{"compound": "θ-tantalum nitride", "space_group": "P-6m2, hexagonal", "system": "(11-20) face, film thickness 8.8 Å", "method": "GGA-PBEsol", "density of states within about 0.2 eV of the Fermi level [states/eV per atom]": 0.506}